First-principles data

compound, space group, theory, result
C₁₀H₈Cl₂Cu₂N₂, No. 2, r²SCAN+rVV10, carbon 2p occupation number per atom 2.6; occupied C 2p band center relative to the valence band maximum -6.13 eV; chlorine 3p occupation number per atom 5.6; occupied Cl 3p band center relative to the valence band maximum -3.89 eV
ThNi₂H₂, No. 191, r2SCAN, "hydrogen 1s occupation number per atom 1.1; hydrogen 1s band centre (filled states only, Fermi level at zero) -6.26 eV"
Y₄SiTe₂S, No. 10, r²SCAN+rVV10, "yttrium 4d occupation number per atom 2.1; yttrium 4d band centre (filled states only, Fermi level at zero) -3.20 eV; silicon 3p occupation number per atom 3.2; silicon 3p band centre (filled states only, Fermi level at zero) -2.06 eV; tellurium 5s occupation number per atom 1.6; tellurium 5s band centre (filled states only, Fermi level at zero) -12.37 eV"
ZnSbO₂Br, No. 11, r²SCAN+rVV10, oxygen 2p occupation number per atom 5.1; occupied O 2p band center relative to the valence band maximum -4.10 eV; bromine 4p occupation number per atom 5.6; occupied Br 4p band center relative to the valence band maximum -1.91 eV
C₁₂H₂₂N₁₀O₈, No. 2, r²SCAN+rVV10, carbon 2p occupation number per atom 2.7; occupied C 2p band center relative to the valence band maximum -5.36 eV; hydrogen 1s occupation number per atom 0.6; occupied H 1s band center relative to the valence band maximum -5.90 eV; oxygen 2p occupation number per atom 4.6; occupied O 2p band center relative to the valence band maximum -3.15 eV
Mg₂Zr₃Pd₃, No. 193, r2SCAN, "zirconium 4d occupation number per atom 3.0; zirconium 4d band centre (filled states only, Fermi level at zero) -1.98 eV; palladium 4d occupation number per atom 9.3; palladium 4d band centre (filled states only, Fermi level at zero) -3.80 eV"
CsOsCl₆, No. 166, r²SCAN+rVV10, cesium 5p occupation number per atom 6.0; occupied Cs 5p band center relative to the valence band maximum -6.28 eV; osmium 5d occupation number per atom 5.7; occupied Os 5d band center relative to the valence band maximum -3.60 eV; chlorine 3p occupation number per atom 5.4; occupied Cl 3p band center relative to the valence band maximum -1.95 eV
Rb₂YGaBr₆, No. 14, r²SCAN+rVV10, rubidium 4p occupation number per atom 6.0; occupied Rb 4p band center relative to the valence band maximum -9.96 eV; yttrium 4d occupation number per atom 1.7; gallium 4s occupation number per atom 1.9; occupied Ga 4s band center relative to the valence band maximum -2.83 eV; gallium 4p occupation number per atom 0.9
CsCl-type YTl, No. 221, r2SCAN, "yttrium 4d occupation number per atom 2.0; yttrium 4d band centre (filled states only, Fermi level at zero) -2.07 eV; thallium 6s occupation number per atom 1.3; thallium 6s band centre (filled states only, Fermi level at zero) -7.08 eV; thallium 6p occupation number per atom 2.2; thallium 6p band centre (filled states only, Fermi level at zero) -2.09 eV"
ordered SrPt₂Sb₁.₅As₀.₅, No. 115, r2SCAN, "arsenic 4s occupation number per atom 1.8; arsenic 4s band centre (filled states only, Fermi level at zero) -11.15 eV; arsenic 4p occupation number per atom 3.7; arsenic 4p band centre (filled states only, Fermi level at zero) -3.90 eV"
RbP₇, No. 57, r²SCAN+rVV10, rubidium 4p occupation number per atom 6.0; occupied Rb 4p band center relative to the valence band maximum -11.48 eV; phosphorus 3p occupation number per atom 3.4; occupied P 3p band center relative to the valence band maximum -4.00 eV
Ti₃AsTe₃, No. 176, r²SCAN+rVV10, "tellurium 5s occupation number per atom 1.8; tellurium 5s band centre (filled states only, Fermi level at zero) -11.61 eV; tellurium 5p occupation number per atom 4.4; tellurium 5p band centre (filled states only, Fermi level at zero) -3.24 eV"